First-principles data

When a (11-20) surface slab of ordered Ga0.5Al0.5N (thickness of about 8 Å, with substitution of the outermost Ga by Sc) is calculated with PBE, the electron affinity χ is 2.1 eV.
When the (11-20) surface of Ga5P2As3 (space group R3m) (8.0 Å film) is calculated with PBE, the electron affinity χ is 4.0 eV.
We ran r2SCAN on ordered Na2Zn0.5Cd0.5S2(001) (space group I222) (5.4 Å thick film) and found that its electron affinity χ is 2.3 eV.
When cuprite-type argentous oxide(111) (space group Pn-3m) (5.4 Å thick film) is calculated with LDA, the electron affinity χ is 4.9 eV.